Q: What does GGA-PBEsol give for ordered HgS0.6Se0.4 in R3m?
A: The volume per atom is 26.9 A^3/atom.